Calculated properties

| formula | symmetry | system | method | remark | result |
|---|---|---|---|---|---|
| BaSr₂RhO₅ | Immm, #71 | (1 0 0) facet, 7.6 Å film | HSEsol | - | largest spin moment on one atom 0.601 μB |
| BaTiO₃ | Pm, #6 | neutral Ba vacancy, 30-atom cell, from the pure elements | WC | doubtful: it includes the strain energy of another functional's geometry | formation energy 9.65 eV |
| YAu₈Al₄ | P1̄, #2 | neutral Au antisite on the Al site, 26-atom cell | HSE06 hybrid DFT | - | density of states within about 0.4 eV of the Fermi level 0.294 states/eV per atom |
| CaLaYAg | P4mm, #99 | (1 1 0) facet, 5.1 Å film | r2SCAN meta-GGA | - | mean distance to the nearest neighbour 3.000 Å; distance between the film's outermost nuclei 2.728 Å; shortest distance between two atoms 2.878 Å |
| CaMnFeSi₂ | I4̄m2, #119 | - | optB86b-vdW | - | density of states within about 0.2 eV of the Fermi level 0.599 states/eV per atom; spin polarisation near the Fermi level -23.77 %; largest spin moment on one atom 2.091 μB |
| TaMoN | P4/nmm, #129 | Mo-site Li, 1 in 8 | GGA-PBEsol | - | density of states within about 0.4 eV of the Fermi level 0.359 states/eV per atom |
| Au₄SiGeO₆ | P1, #1 | - | GGA-PBEsol | doubtful: two programs disagree under PBEsol | mean electron effective mass 0.77 electron masses |
| SnGe₃Si₁₂ | Cm, #8 | neutral Si vacancy (site 3 of 12), 48-atom cell | r2SCAN meta-GGA | - | mean outward shift of the defect site's first shell of neighbours -0.566 Å; largest shift of a host atom 2.197 Å |
| Pd2Ge | I4/mmm | neutral Ge vacancy, 24-atom cell, Pd-rich | DFT-LDA | doubtful: it includes the strain energy of another functional's geometry | formation energy 1.66 eV |
| CuSbAs₂ | I4̄2d, #122 | Sb-site Bi, 1 in 8 | DFT-LDA | - | density of states within about 0.4 eV of the Fermi level 0.249 states/eV per atom |
| Ca6TaO8 | Fm-3m | Sb substituting for Ca, 16.7% Sb | BEEF-vdW | - | density of states within about 0.4 eV of the Fermi level 0.004 states/eV per atom |
| karrooite (MgTi₂O₅) | Cmcm, #63 | Ti-site Ta, 1 in 12 | GGA-PBEsol | - | substitution energy 1.04 eV |
| Ta₂W₄Mo | Cm, #8 | - | GGA-PBEsol | - | density of states within about 0.4 eV of the Fermi level 0.440 states/eV per atom |
| RhIn₂S₄ | Imma, #74 | S-site P (next to 3 In and 1 Rh), 1 in 16 | r2SCAN+SOC | doubtful: it includes the strain energy of another functional's geometry | substitution energy 0.94 eV |
| IrNi₃Pd₂ | Amm2, #38 | - | GGA-PBEsol | - | density of states within about 0.4 eV of the Fermi level 1.625 states/eV per atom; spin polarisation near the Fermi level -40.20 %; largest spin moment on one atom 0.828 μB; energy of mixing from IrNi5 and IrPd5 in the Amm2 structure 63.29 meV/atom |
| YCo₂Si₂ | I4/mmm, #139 | (1 0 0) facet, 3.8 Å film | MS-B86bl | doubtful: it includes the strain energy of another functional's geometry | surface energy 2.24 J/m² |
| trirutile-type Li₂TiF₆ | - | F-site O (site 1 of 2), 8.33% O | AM05 | doubtful | computed widest gap near the Fermi level 2.826 eV |
| AgBSe2 | I-42d | - | MS1 | - | volume 19.1 Å³ per atom |
| IrRhCuSi | F4̄3m, #216 | neutral Si vacancy, 32-atom cell | GGA-PBEsol | doubtful: the average over energy may be far from the value at the Fermi level itself, and can even change the other way | density of states within about 0.4 eV of the Fermi level 0.752 states/eV per atom |
| AlB₃N₄ | P4̄3m, #215 | neutral Al vacancy, 64-atom cell | GGA-PBEsol | - | net spin moment of the cell 3 μB; largest spin moment on one atom 0.449 μB |
| Zn2STe | R3m | neutral Zn vacancy (next to 3 S and 1 Te), 32-atom cell, from the pure elements | PET-OMat-S (machine-learned potential) | - | formation energy 2.14 eV |
| Sc₄CSb₂ | I4/mmm, #139 | - | HISS | - | density of states within about 0.4 eV of the Fermi level 0.636 states/eV per atom |
| Ti3Fe5RuSi3 | Imm2 | - | HISS+SOC | - | hole mass (harmonic mean over directions) 0.421 m_e; energy of mixing from TiFe2Si and TiRu2Si in the Fm-3m structure 21.08 meV/atom |
| NaLi₂LaP₂ | P3̄m1, #164 | (112̄0) facet, 6.4 Å film | r2SCAN meta-GGA | - | ionization potential 3.87 eV |
| Ti₂Rh | I4/mmm, #139 | Ti-site Au, 1 in 18 | rMS-RPBEl | - | density of states within about 0.4 eV of the Fermi level 0.726 states/eV per atom |
| CaRu₂Ga₃ | Cmcm, #63 | Ru-site Pd, 1 in 8 | PBEsol+DMFT | - | largest lasting moment of a d shell in the paramagnet 0.111 μB; largest instantaneous moment of a d shell 1.453 μB |
| Al₂GeTe | I4̄2d, #122 | (1 1 0) facet, 19.0 Å film | MS-PBEl | - | computed band gap 0.76 eV |
| Pt₂PdNi₅ | R3m, #160 | Ni-site Ag (site 1 of 5), 5% Ag | GGA-PBEsol | - | density of states within about 0.4 eV of the Fermi level 1.423 states/eV per atom; spin polarisation near the Fermi level -59.61 %; net spin moment of the cell 16.12 μB; largest spin moment on one atom 0.789 μB |
| Al₂PAs | C222, #21 | As-site Te (site 1 of 2), 1 in 12 | MACE-MPA-0 (machine-learned potential) | - | substitution energy 0.28 eV |
| PtIn2 | - | (101) film, about 11 Å thick, with Ga for the outermost In | rev-vdW-DF2 | doubtful | density of states within about 0.2 eV of the Fermi level 0.464 states/eV per atom |
| Hf₂Pd | Fd3̄m, #227 | - | HSE06 hybrid DFT | doubtful: the k-mesh, or the interpolation on it, may be too coarse | density of states within about 0.4 eV of the Fermi level 0.527 states/eV per atom |
| Na₂BaSiSe₄ | I4̄2m, #121 | neutral Se antisite on the Na site, 32-atom cell | r2SCAN+D4 | - | net spin moment of the cell 1 μB; largest spin moment on one atom 0.517 μB |